Mg4SnSi3N8 (space group C2, monoclinic), Al_Si (site 2 of 2), sublattice concentration 1/6 by PBE → substitution energy E_sub 1.8 eV
Co, (111) film, about 10 Å thick by PBEsol → density of states at the Fermi level 1.402 states/eV per atom, spin polarization around the Fermi energy -78.26 %, largest local magnetic moment (spin contribution) 1.728 μ_B
ScCoSi (space group Pnma), (010) surface, 7.9 Å film by PBEsol → electron work function 4.2 eV
vacancy-ordered double perovskite Rb2TiCl6 (space group Fm-3m), Ga substituting for Ti, 1 in 4 by PET-OMat-S (machine-learned potential) → substitution energy E_sub 3.8 eV
orthorhombic nickel germanide, (010)-oriented surface, 6.9 Å thick film by PBEsol → average nearest-neighbor distance ⟨dNN⟩ 2.316 Å, film thickness (nucleus to nucleus) 5.158 Å, shortest interatomic distance 2.302 Å
NbSi2 (niobium disilicide) (space group P3112, trigonal) by r²SCAN → D(E) averaged from about 0.4 eV below to about 0.4 eV above EF 0.301 states/eV per atom
AlCu, (10-10) film, about 7 Å thick ({211} on the underlying cubic axes), with Ag for the outermost Cu by r²SCAN → D(E) averaged from about 0.2 eV below to about 0.2 eV above EF 0.284 states/eV per atom
NiIr intermetallic (space group P4/mmm, tetragonal) by PBEsol → D(E) averaged from about 0.4 eV below to about 0.4 eV above EF 1.432 states/eV per atom
Pt2SSe2Te (space group P3m1, trigonal) by r²SCAN+D3(BJ) → D(E) averaged from about 0.4 eV below to about 0.4 eV above EF 0.215 states/eV per atom
Pd2SiGe (space group Pmc21), (010) surface, 18.5 Å film by LDA → D(E) averaged from about 0.2 eV below to about 0.2 eV above EF 0.362 states/eV per atom
Ru (ruthenium), (001)-oriented slab, ca. 10 Å thick, outermost ruthenium exchanged for molybdenum by PBEsol → D(E) averaged from about 0.2 eV below to about 0.2 eV above EF 1.210 states/eV per atom
titanium indium aluminum carbide Ti4InAlC2 (space group P-6m2, hexagonal), Zn_Al, sublattice concentration 1/4 by LDA → substitution energy E_sub 0.8 eV
InGaAl2N4 (space group Cm), (010) surface, 6.5 Å film by r²SCAN → average nearest-neighbor distance ⟨dNN⟩ 1.872 Å, film thickness (nucleus to nucleus) 5.141 Å, shortest interatomic distance 1.786 Å
lithium tantalum niobium oxide Li2TaNbO6 (space group R3, rhombohedral) by PBE0@PBE → calculated band-gap energy 6.2 eV
hafnium titanium nitride HfTi4N5 (space group C2/m, monoclinic), V_Ti^0 (site 1 of 2), relative to the pure elements, supercell of 30 atoms by rev-vdW-DF2 (remark: doubtful: it includes the strain energy of another functional's geometry) → defect formation enthalpy ΔHf 3.1 eV
LaCoAl4 intermetallic (space group Pmma, orthorhombic), V_Al^0 (next to 2 Co), relative to the pure elements, supercell of 24 atoms by RPBE (remark: doubtful: it includes the strain energy of another functional's geometry) → defect formation enthalpy ΔHf 1.9 eV